crystal & symmetry & case & method & defect formation energy [eV] \\
\hline
orthorhombic Se & P2$_{1}$2$_{1}$2$_{1}$ & neutral selenium self-interstitial, vs. pure elements, 32 atoms/cell & rVV10 & 0.24 \\